[GGA-PBE] PtNiCu (space group P3m1): magnetization M = 0.22 Bohr magnetons per atom
[vdW-DF] WSSe, two-dimensional crystal, two layers, turned 180°, Se over S (remark: doubtful): E_vac − E_CBM = 5.22 eV
[GGA-PBE] monoclinic TiTaZr2Si4 (space group Pm, No. 6), 1 + 1 superlattice: electronic density of states near the Fermi level (within about 0.4 eV) = 0.411 states/eV per atom
[MACE-MPA-0 (machine-learned potential)] tetragonal PtNiPdFe (space group P4/mmm, No. 123), 1 + 1 superlattice: elastic stiffness c44 = 117.3 GPa, ν_H = 0.306, isotropic aggregate V_P = 5.034 km/s, transverse sound velocity v_t of the polycrystalline aggregate = 2.662 km/s, Debye temperature from elastic wave velocities = 369.5 K
[GGA-PBE] MoWN2 (space group P-6m2), 2 + 2 superlattice: electronic density of states near the Fermi level (within about 0.4 eV) = 0.463 states/eV per atom
[GGA-PBEsol] calcite-type CdCO3: effective mass of electrons = 0.58 mₑ
[r²SCAN] InSe, sheet: ionization energy = 6.30 eV
[revPBE] tetragonal SiSe2 (space group I-42d, No. 122): effective mass of electrons = 0.53 mₑ
[SCAN] cubic V4ZrHf (space group F-43m, No. 216), 1 + 1 superlattice: electronic density of states near the Fermi level (within about 0.4 eV) = 1.942 states/eV per atom
[MACE-MPA-0 (machine-learned potential)] trigonal AlGaSiO (space group P3m1, No. 156): heat of formation = -0.63 eV atom⁻¹
[r²SCAN] tetragonal Al2GaTiSb4 (space group P-4m2, No. 115) (remark: doubtful: it includes the strain energy of another functional's geometry): heat of formation = -0.15 eV atom⁻¹
[PET-OMat-S (machine-learned potential)] orthorhombic Ni2YLaC4 (space group Pmm2, No. 25), 1 + 1 superlattice: polycrystalline shear modulus in the Voigt-Reuss-Hill approximation = 73.44 GPa, Young's modulus (Voigt–Reuss–Hill average) = 188.5 GPa, ν_H = 0.283, isotropic aggregate V_P = 6.245 km/s, transverse sound velocity v_t of the polycrystalline aggregate = 3.435 km/s, Debye temperature from elastic wave velocities = 483.4 K